LAK on r2SCAN geometries predicts that a Ga atom (bonded to 4 O; 3.91 Å from the defect) at an O vacancy holding one H (charge -1; as H on metal; the missing O was bonded to 3 In and 1 Ga; nearest metals Ga at 1.5 Å, Zn at 1.9 Å, Ga at 2.2 Å, Zn at 3.2 Å and Ga at 3.3 Å) in a-InGaZnO₄ (remark: such values missed their lab check; a learned potential made the glass; metals trap two of the electrons, and in HSE06 such forms are almost never as stable as charge +1) has a ⁷¹Ga quadrupolar coupling constant C_Q of 21.4 MHz.